DFT (r2SCAN) run on hexagonal Cu3Sb (#194) finished: E_f = 0.1 eV atom⁻¹; vs measured: Cu3Sb (phase not stated): formation enthalpy = -2.5 kcal/mol (298 K)
evGW0@r2SCAN run on trigonal Sr3ZrTi2O9 (#164) finished: theoretical direct gap E_g,dir = 4.557 eV
PET-OMAD-S (machine-learned potential) run on orthorhombic Ni2CuIn5 (#44), at 12 GPa finished: V/N = 17 Å³/atom
DFT (r2SCAN) run on monoclinic Gd3SbO3 (#12), at 20 GPa (remark: not the ground state) finished: net magnetization = 3.0 μB/atom